Simulation summary

Formula, Space group, Case, Theory, Remark, Result
BaSrHfS₄, Cmmm, biaxially strained by +1% in the (001) plane, HSE06, -, calculated minimum direct band gap 1.567 eV; strain energy 1.750 meV per atom; average in-plane stress (tensile positive) 1.034 GPa
CoNi4Ag3, P4mm, -, v2-sregTM, -, electronic density of states near the Fermi level (within about 0.2 eV) 0.871 states/eV per atom; spin polarisation near the Fermi level -62.97 %; largest on-site spin moment 1.902 μ_B
ordered NiPdSb₀.₅As₀.₅, P4mm, -, HSE06, -, calculated band gap 0.00 eV
ordered TlCd₀.₅Zn₀.₅F₃, Fm3̄m, -, r2SCAN, -, effective mass of electrons 0.58 m0
Cr₂Pd₂AgAu₃, Fmmm, -, HSE06, -, electronic density of states near the Fermi level (within about 0.2 eV) 0.272 states/eV per atom; spin polarisation near the Fermi level 46.67 %; G_VRH 44.31 GPa; modulus of elasticity (Hill average) 119.1 GPa; largest on-site spin moment 4.074 μ_B; Poisson's ratio (Voigt–Reuss–Hill average) 0.344
VMoPd₈, P4/m, same cell size and shape as VMoNi₈, BLYP, -, electronic density of states near the Fermi level (within about 0.2 eV) 0.669 states/eV per atom
CdAuF₅, P1̄, "ε_biax = -2.25% in the (001) plane, all other strains zero", PBEsol, doubtful, effective mass of electrons 4.47 m0
CaFeNiSi₂, F222, -, r2SCAN, -, formation energy per atom -0.48 eV atom⁻¹
Hf₄TiN₄, I4/m, -, HSE06, -, calculated band gap 0.00 eV
CeSn, P6₃/mmc, -, r2SCAN, -, formation energy per atom -0.38 eV atom⁻¹
Cs₂RhBr₅, P4/mmm, -, SevenNet-0 (machine-learned potential), -, volume 39.7 A^3/atom
Ge₈H₂₆Al₂N₄, P1̄, -, rSCAN, -, effective mass of electrons 0.57 m0
ScIn₂SiSe₂, C2/c, P = 1 GPa, CHGNet 0.3.0 (machine-learned potential), -, volume 23.6 A^3/atom
AlO, Imm2, biaxially strained by -1% in the (010) plane, r2SCAN, -, direction-averaged hole mass mh (harmonic mean) 1.329 m0; strain energy 2.519 meV per atom; average in-plane stress (tensile positive) -2.670 GPa
ZrSnPt3Se10, P3m1, +1.6% biaxial strain in the (0001) plane, vdW-DF3-opt1, -, electronic density of states near the Fermi level (within about 0.4 eV) 0.225 states/eV per atom
C₆H₈Al₂O₄, P1̄, P = 6 GPa, rVV10, -, calculated minimum direct band gap 3.120 eV
Ag3AsO3, R3c, -, MACE-MPA-0+D3(BJ) (machine-learned potential), -, volume 13.9 A^3/atom
WCr10, C2/m, -0.5% biaxial strain in the (010) plane, HSEsol, -, calculated band gap 0.00 eV
As₂Ge₃S₃Te₃, R3m, same cell size and shape as Sc₂Ge₃S₃Te₃, HSE12s, -, calculated band gap 0.00 eV
LuPt₂Al₂, P4/nmm, uniaxial strain ∥ [110]: +1%, r2SCAN, -, average lateral strain -0.308 %
EuInSbBi, P6/mmm, -, PBE+U, -, volume 32.6 A^3/atom
Sc₄AgZn₂Al, C2/m, C2/m-ordered, PET-MAD-S 1.6 (machine-learned potential), -, B0 74 GPa
VPd₆In, P4/mmm, -, r2SCAN, -, electronic density of states near the Fermi level (within about 0.2 eV) 0.618 states/eV per atom; spin polarisation near the Fermi level 37.88 %; largest on-site spin moment 1.514 μ_B
MgCoNi₃O₈, R3̄m, -, v2-sregTM, -, electronic density of states near the Fermi level (within about 0.4 eV) 0.653 states/eV per atom